First-principles data

| compound | space group | method | direction-averaged hole mass m_h (harmonic mean) [mₑ] |
|---|---|---|---|
| Al2 As1 Sb1 | R3m | LDA | 0.222 |
| Mg2 S2 Te3 Zn3 | R3m | LDA | 0.280 |